thermal atomic layer deposition of NbSi<sub>2</sub> on the silicon-terminated (10-12) surface of NbSi<sub>2</sub> from Nb(N(CH<sub>3</sub>)<sub>2</sub>)5, SiHCl<sub>3</sub> and H<sub>2</sub> pulsed in that order, doses: 10 Pa for 2 s then 100 Pa for 10 s then 100 Pa for 10 s, with 5 s purges by a mean-field microkinetic model on optB88-vdW//rev-vdW-DF2 (worse than guessing on published processes) (remark: this model missed its lab check; growth from the precursor alone may be false; the model has no sink for the precursor's carbon, so any that stays limits growth; saturation is unsure, as dense layers rebuild the surface; no growth of NbSi2, with solid Si3N4 favoured; that may be false, as this functional puts deposition too far uphill; not yet steady) → net Nb growth per cycle (100 °C) 0.00 atoms/nm², net Si growth per cycle (100 °C) 0.020 atoms/nm²